Calculated properties

Q: What does r2SCAN-L give for the (100) surface of ScNi2Al2 (P4/nmm) (7.6 Å film) (remark: doubtful: it includes the strain energy of another functional's geometry)?
A: The surface formation energy is 1.58 J m⁻².

Q: What does SevenNet-l3i5 (machine-learned potential) give for a v_Ti[0] center (site 2 of 3) in AlTaTi6C4 (P-6m2, No. 187) (48-atom supercell, referenced to the pure elements)?
A: The formation enthalpy is 4.60 eV.

Q: What does r2SCAN give for Rh3Zn (R-3m)?
A: The N(E) within ~0.4 eV of E_F is 1.080 states/eV per atom.

Task: estimate the HSE06 result for a v_Se[0] center (next to 1 Ca and 2 Th) in ThCaRb2Se4 (P2/m, No. 10) (32-atom supercell, referenced to the pure elements) (remark: doubtful: it includes the strain energy of another functional's geometry).
Answer: formation enthalpy 4.95 eV

Task: estimate the SevenNet-0 (machine-learned potential) result for a Rh_Co center in Co3Ta (P63/mmc, No. 194) (on 1 of 18 sublattice sites).
Answer: substitution energy E_sub -0.36 eV

Q: What does mBEEF give for PdCo3V12 (Fm-3, No. 202) (remark: doubtful: it includes the strain energy of another functional's geometry)?
A: The ΔE_f is -0.20 eV atom⁻¹.

Q: What does optB88-vdW give for an In_Bi[0] center (next to 8 Bi and 4 Ca) in Bi5InCa2 (I4/mmm, No. 139) (32-atom supercell)?
A: The N(E) within ~0.4 eV of E_F is 0.507 states/eV per atom.

Task: estimate the PBEsol result for S substituting for N (site 2 of 2) in Ta2WCN2 (P1) (1 in 12) (remark: doubtful: it relaxed to a cell whose proportions differ from the given one's by over 8%).
Answer: N(E) within ~0.4 eV of E_F 0.205 states/eV per atom